Calculated properties

r2SCAN gives lutetium nitride (LuN) (Fm-3m, #225) a shear modulus G of 155 GPa and a tensile modulus of 364 GPa.
r²SCAN+rVV10 gives LiGaTeS (Pna21, #33) a shear modulus G of 19 GPa and a tensile modulus of 49 GPa.
r²SCAN+U gives olivine MnFeSiO4 a shear modulus G of 51 GPa and a tensile modulus of 135 GPa.
r2SCAN predicts that TaNiB2 (Pnma) has a shear modulus G of 197 GPa and a tensile modulus of 486 GPa.
r2SCAN gives KSrBi2O6 (I-42m, #121) a shear modulus G of 64 GPa and a tensile modulus of 163 GPa.
r²SCAN+rVV10 predicts that hafnium tritelluride (HfTe3) (P21/m, #11) has a shear modulus G of 20 GPa and a tensile modulus of 50 GPa.
r2SCAN gives Nb5N4 (I4/m, #87) a shear modulus G of 132 GPa and a tensile modulus of 346 GPa.
r2SCAN gives Sr4MgIn3 (R-3m, #166) a shear modulus G of 18 GPa and a tensile modulus of 45 GPa.
r²SCAN+rVV10 predicts that CaY2Ge4O12 (Cmme, #67) has a shear modulus G of 62 GPa and a tensile modulus of 159 GPa.
r2SCAN gives RaSb2O6 (Cmcm, #63) a shear modulus G of 80 GPa and a tensile modulus of 200 GPa.
r2SCAN predicts that TaMn2 (P63/mmc, #194) has a shear modulus G of 115 GPa and a tensile modulus of 262 GPa.
r2SCAN gives Zr6N2H (Pnnm) a shear modulus G of 76 GPa and a tensile modulus of 194 GPa.
r2SCAN predicts that TaVP (Pnma, #62) has a shear modulus G of 127 GPa and a tensile modulus of 323 GPa.
r²SCAN+rVV10 gives CaY3In4 (R-3m, #166) a shear modulus G of 27 GPa and a tensile modulus of 69 GPa.
r2SCAN predicts that YSc2N3 (P-3m1, #164) has a shear modulus G of 147 GPa and a tensile modulus of 353 GPa.
r2SCAN predicts that PbPdF6 (R-3) has a shear modulus G of 10 GPa and a tensile modulus of 25 GPa.